crystal, space group, case, method, remark, ω_max(Γ) [cm⁻¹]
NaAu2, Fd-3m, -, PBE, without LO-TO splitting, 191
Ta2Se5, Cmmm, -, PBEsol, without LO-TO splitting, 252
NbTaP2, No. 174, -, PET-OMat-S (machine-learned potential), without LO-TO splitting, 406
Zr3PbO4F6, No. 225, pressurized to 4 GPa, PBEsol, without LO-TO splitting, 666
Al3PAs2, P3m1, -, PBEsol, without LO-TO splitting, 431
CuKH3, No. 140, under biaxial strain of +1.5% in the (001) plane, PBE, without LO-TO splitting, 1551
niobium oxide arsenate, No. 129, -, PBEsol, without LO-TO splitting, 983
In6As2PSb3, No. 157, -, SevenNet-l3i5 (machine-learned potential), without LO-TO splitting, 297
WHf2SiO8, No. 160, -, PET-OMat-S (machine-learned potential), without LO-TO splitting, 1096
Ruddlesden-Popper Sr2SnO4, I4/mmm, -, CHGNet 0.3.0 (machine-learned potential), without LO-TO splitting, 613
strontium disilicide, No. 164, -, PET-OMat-S (machine-learned potential), without LO-TO splitting, 412
NbZrO4, No. 12, -, PBEsol, without LO-TO splitting, 761
Mo2Ti2CN3, P3m1, -, MACE-MPA-0 (machine-learned potential), without LO-TO splitting, 552
Ga2BaB2, No. 139, -, PET-OMat-S (machine-learned potential), without LO-TO splitting, 401
V2ScN2Br, No. 187, -, PW91, without LO-TO splitting, 509
MgPbSSe, R3m, -, PBE, without LO-TO splitting, 223